First-principles data

| Formula | Space group | Case | Theory | Remark | Gallium-69 contact hyperfine constant [MHz] | Ga-69 dipolar hyperfine constant A_dip (A∥ = A_iso + 2A_dip) [MHz] |
|---|---|---|---|---|---|---|
| gallium nitride (GaN) | - | complex of beryllium substituting for gallium and a gallium-site vacancy, charge -2, spin 1, about C1 symmetry, nucleus: Ga with 4 N at 1.92 to 1.97 Å, 1.92 Å from the atom with the most spin | HSE06 hybrid DFT | the isotropic part lacks core polarization | -59.9 | 0.96 |
| silicon (Si) | - | complex of gallium on a lattice site and tellurium on a lattice site, charge 0, spin 1/2, about C3v symmetry, nucleus: Ga with 3 Si at 2.37 Å and 1 Te at 2.72 Å, part of the defect, 4.32 Å from the atom with the most spin | r²SCAN on HSE06 geometries | the cell is far too small for this state; sensitive to the k-mesh; the isotropic part lacks core polarization; in a test radical the isotropic part was over 25% off the all-electron value | 17.7 | 3.44 |
| β-gallium(III) oxide | C2/m, monoclinic | complex of lithium substituting for gallium and titanium substituting for gallium, charge 0, spin 1/2, on the Ga site with 4 O at a mean 1.84 Å and the Ga site with 6 O at a mean 2.00 Å, about C1 symmetry, nucleus: Ga with 6 O at 1.92 to 2.08 Å, 2.01 Å from the atom with the most spin | r²SCAN on HSE06 geometries | the isotropic part lacks core polarization; in a test radical the isotropic part was over 25% off the all-electron value | -58.7 | -0.57 |
| carbon (C) | Fd-3m, cubic | gallium on a lattice site, charge 0, spin 1/2, about C3v symmetry, nucleus: Ga with 4 C at 1.78 to 1.86 Å, part of the defect, 1.86 Å from the atom with the most spin | PBEsol on HSE06 geometries | the isotropic part lacks core polarization | -40.7 | 61.0 |
| zinc-blende GaAs | F-43m | O on As's site next to Si on Ga's site, charge +1, spin 1/2, about C1 symmetry, nucleus: Ga with 4 As at 2.45 to 2.46 Å, 4.08 Å from the atom with the most spin | PBEsol on HSE06 geometries | this charge is never the stable one; the isotropic part lacks core polarization | 98.2 | 4.40 |
| rutile tin dioxide | - | complex of fluorine substituting for oxygen and gallium substituting for tin, charge +1, spin 1/2, about Cs symmetry, nucleus: Ga with 5 O at 1.89 to 2.18 Å, part of the defect, 2.18 Å from the atom with the most spin | DD-PBE0 on HSE06 geometries | the isotropic part lacks core polarization | -33.4 | -0.93 |
| zinc-blende GaP | F-43m | O on P's site next to a vacancy of Ga, charge -1, spin 1/2, about C1 symmetry, nucleus: Ga with 4 P at 2.33 to 2.38 Å, 2.33 Å from the atom with the most spin | r²SCAN on HSE06 geometries | the isotropic part lacks core polarization; in a test radical the isotropic part was over 25% off the all-electron value | -36.5 | 1.45 |
| monoclinic zirconium dioxide | P21/c, monoclinic | complex of gallium substituting for zirconium and an oxygen-site vacancy, charge +2, spin 1/2, on the O site with 3 Zr at a mean 2.09 Å, about C1 symmetry, nucleus: Ga with 5 O at 1.92 to 2.03 Å, part of the defect, 1.97 Å from the atom with the most spin | PBEsol on HSE06 geometries | the isotropic part lacks core polarization | -73.1 | 0.38 |
| α-aluminum oxide | - | complex of carbon substituting for oxygen and gallium substituting for aluminum, charge 0, spin 1, about C1 symmetry, nucleus: Ga with 1 C at 1.90 Å and 5 O at 1.90 to 2.11 Å, part of the defect, 1.9 Å from the atom with the most spin | DD-PBE0 on HSE06 geometries | the isotropic part lacks core polarization | -44.9 | 6.42 |